crystal	system	method	remark	result
NH2/NH-terminated amorphous Si3N4 (4.3 NH2/nm², 4.3 NH/nm²)	reaction N-H* + Ru(tmm)(CO)3 → N-Ru(CO)3(tmm·H)* (Ru(tmm)(CO)3 = tricarbonyl(trimethylenemethane)ruthenium) at a full inhibitor layer of 1,2-ethanedithiol (bound by ethanedithiol + NH2* → C2H5S2* + NH3; 3.4 per nm²), A = 1.16 nm² per cell	HSE06-D3(BJ)//r²SCAN+rVV10	not checked against measurements; its edge-sharing tetrahedra may be unusually reactive; one patch of a glass that a learned potential made; the reference layer relaxed to a lower form; the slab has a lower form	reaction energy (from the separated reactants to the adsorbed products) 1.40 eV
bare (111) face of copper	H2 adsorbed on a full inhibitor layer of thiophene (bound by thiophene → C4H3S* + ½ H2; 4.7 per nm²), A = 1.48 nm² per cell	r²SCAN+rVV10	this method missed its lab check on layers' densities and losses	molecular adsorption energy (negative if bound) -0.04 eV
AlN(0001) surface (3/4 ML NH2 + 1/4 ML NH3 atop Al) bearing N-MoOCl3* formed from N-H* and MoOCl4 with release of HCl	reaction MoOCl3* + H2 → MoHCl3(OH)*, A = 1.00 nm² per cell	HSE06-D3(BJ)//r²SCAN+rVV10	not checked against measurements; the polar slab has an unscreened field; the precursor's own reaction is doubtful	reaction energy (from the separated reactants to the adsorbed products) 0.33 eV
bare (110) face of molybdenum	reaction Mo(CO)6 → Mo(CO)5* + CO* at a full inhibitor layer of N,N-dimethylaniline (bound by PhNMe2 → C8H10N* + ½ H2; 2.0 per nm²), A = 1.54 nm² per cell	rev-vdW-DF2//r²SCAN+rVV10	not checked against measurements; other bonds change too	reaction energy (from the separated reactants to the adsorbed products) -1.85 eV
Ru(0001), with a quarter layer of O in hcp hollows (2×2)	reaction Ru(EtCp)2 → C14H17Ru* + H* (by C-H scission, on the surface's metal atoms; Ru(EtCp)2 = bis(ethylcyclopentadienyl)ruthenium) at a full inhibitor layer of (dimethylamino)trimethylsilane (bound by SiMe3(NMe2) → SiC3H9* + C2H6N*; 1.1 per nm²), less one molecule per cell,, 1.76 nm² cell	optB88-vdW//r²SCAN+rVV10	not checked against measurements	transition-state energy (relative to the separated reactants) -0.90 eV; activation barrier (from the adsorbed state) 0.56 eV; shift of the transition-state energy by the inhibitor (inhibited less uninhibited surface, each at its best site) 0.04 eV; reaction energy (from the separated reactants to the adsorbed products) -1.25 eV
a-HfO2 (6.7 OH/nm²)	reaction C6H6N* + H2O → aniline + OH* at a full inhibitor layer of aniline (bound by aniline + OH* → C6H6N* + H2O; 4.2 per nm²), A = 1.19 nm² per cell	r²SCAN+rVV10	one patch of a glass that a learned potential made	zero-point correction to the transition-state energy (relative to the separated reactants) 0.12 eV
pristine (100) surface of TiN	reaction [C4H3S]* + Mo(CO)6 → [C4H3S]Mo(CO)5* + CO at a full inhibitor layer of thiophene (bound by thiophene → C4H3S* + ½ H2; 3.9 per nm²), cell footprint 1.78 nm², gas pressure set to 10 Pa	transition-state theory on rev-vdW-DF2//r²SCAN+rVV10	not checked against measurements; its electronic state is in doubt; with estimated vibrations	Arrhenius activation energy of the reaction from the adsorbed state (250 °C) 1.17 eV; log10 of the rate constant of the reaction from the adsorbed state in s⁻¹ (250 °C) -0.7
bare (110) face of tungsten	tetraisopropoxohafnium adsorbed on a full inhibitor layer of aniline (bound by aniline → C6H6N* + ½ H2; 2.7 per nm²), less one molecule per cell,, A = 1.48 nm² per cell	optB88-vdW//r²SCAN+rVV10	not checked against measurements	molecular adsorption energy (negative if bound) -1.38 eV
amorphous SiO2 with 4.1 OH per nm²	reaction O-H* + Cu(hfac)2 → O-Cu(hfac)* + Hhfac (Cu(hfac)2 = bis(hexafluoroacetylacetonato)copper), 2.90 nm² cell	optB88-vdW//r²SCAN+rVV10	r2SCAN+rVV10 missed its lab check on barriers; one patch of a glass that a learned potential made; the slab has a lower form	activation barrier (from the adsorbed state) 1.01 eV; transition-state energy (relative to the separated reactants) -0.58 eV
clean CoSi2(111) terminated by a Si-Co-Si trilayer	reaction HfCl4 → HfCl3* + Cl* at a full inhibitor layer of aniline (bound by aniline → C6H6N* + H*; 3.6 per nm²), cell footprint 1.10 nm², gas pressure set to 10 Pa	transition-state theory on rev-vdW-DF2//r²SCAN+rVV10	not checked against measurements; from a constrained structure, not a true saddle; the product can fall back, so it assumes a further step that takes 1 s; the top may be a constrained point on the way into the layer; with estimated vibrations	log10 of the net rate per site in s⁻¹, ignoring competing reactions (150 °C) -15.6; log10 of the net rate per site in s⁻¹, ignoring competing reactions (250 °C) -15.2; log10 of the net rate per site in s⁻¹, ignoring competing reactions (350 °C) -14.8
amorphous WO3, OH coverage 4.1 nm⁻² (native WOx model)	reaction Ru(tmm)(CO)3 → Ru(tmm)(CO)2* + CO (Ru(tmm)(CO)3 = tricarbonyl(trimethylenemethane)ruthenium) at a full inhibitor layer of 3-hexyne (bound by hexyne + H* → C6H11*; 2.7 per nm²), cell footprint 1.46 nm², gas pressure set to 10 Pa	transition-state theory on HSE06-D3(BJ)//r²SCAN+rVV10	not checked against measurements; from a constrained structure, not a true saddle; one patch of a glass that a learned potential made; with estimated vibrations	log10 of the net rate per site in s⁻¹, ignoring competing reactions (150 °C) -22.9; log10 of the net rate per site in s⁻¹, ignoring competing reactions (250 °C) -18.6; log10 of the net rate per site in s⁻¹, ignoring competing reactions (350 °C) -15.7
a-Al2O3 (7.2 OH/nm²)	MoCl5 adsorbed on a full inhibitor layer of (dimethylamino)dimethyl(3,3,3-trifluoropropyl)silane (bound by SiMe2(C2H4CF3)(NMe2) + H* → SiC5H10F3* + C2H7N; 1.8 per nm²), A = 1.11 nm² per cell	HSE06-D3(BJ)//r²SCAN+rVV10	not checked against measurements; one patch of a glass that a learned potential made; the slab has a lower form	molecular adsorption energy (negative if bound) -0.89 eV
amorphous MoO3 with 4.1 OH per nm² (a model of molybdenum's native oxide), carrying the product of O-H* + MoO2(acac)2 → O-MoO2(acac)* + Hacac	reaction MoO2(acac)* + H2 → MoHO(OH)(acac)*, 1.46 nm² cell	optB88-vdW//r²SCAN+rVV10	not checked against measurements; one patch of a glass that a learned potential made; the precursor's own reaction is doubtful	transition-state energy (relative to the separated reactants) 1.76 eV; reaction energy (from the separated reactants to the adsorbed products) 0.69 eV
Si0.5Ge0.5(100) with OH on each dimer's Si and H on its Ge, on alternate sides of the row	reaction Ge-H* + MoOCl4 → Ge-(MoOCl4·H)*, A = 1.22 nm² per cell	HSE06-D3(BJ)//r²SCAN+rVV10	r2SCAN+rVV10 missed its lab check on barriers; an electron probably moves on adsorption; one random arrangement of the alloy	activation barrier (from the adsorbed state) 1.41 eV
bare TaN(100), cubic phase, distorted	reaction Ru(dmbd)(CO)3 → Ru(dmbd)(CO)2* + CO* (Ru(dmbd)(CO)3 = tricarbonyl(2,3-dimethylbutadiene)ruthenium), cell footprint 1.54 nm², gas pressure set to 10 Pa	transition-state theory on r²SCAN+rVV10	this method missed its lab check on sticking probabilities; a lower path may exist; a structure isn't fully relaxed; an unconfirmed saddle; includes a rearrangement of the surface; its electronic state is in doubt; the adsorbed molecule has a nearly broken bond; the ideal slab's distortion is peculiar to this cell; the product can fall back, so it assumes a further step that takes 1 s; with estimated vibrations	log10 of the net rate per site in s⁻¹, ignoring competing reactions (150 °C) -6.8; log10 of the net rate per site in s⁻¹, ignoring competing reactions (250 °C) -5.4; log10 of the net rate per site in s⁻¹, ignoring competing reactions (350 °C) -4.4; log10 of the net rate per site in s⁻¹, ignoring competing reactions (450 °C) -3.7